Calculated properties

r2SCAN+rVV10 predicts that Ce-substituted Pbca ZrO2 (antipolar orthorhombic), Ce/(all cations) = 6.25% (clamped to the polar phase's (111) plane at +3% biaxial strain, in its own lowest orientation, one quasi-random Zr30Ce2O64 cell) has an effective coordination number of Ce of 6.9, a mean bond length of Ce of 2.296 Å, an effective coordination number of Zr of 6.7, a mean bond length of Zr of 2.170 Å, an effective coordination number of O of 3.4 and a mean bond length of O of 2.175 Å.

r2SCAN+rVV10 gives monoclinic (P21/c) HfO2 with Ce on 6.25% of the cation sites (clamped to the polar phase's (111) plane at -1% biaxial strain, in its own lowest orientation, one quasi-random Hf30Ce2O64 cell) (remark: the monoclinic phase is strongly distorted) an effective coordination number of Ce of 6.4, a mean bond length of Ce of 2.250 Å, an effective coordination number of Hf of 6.3, a mean bond length of Hf of 2.114 Å, an effective coordination number of O of 3.2 and a mean bond length of O of 2.123 Å.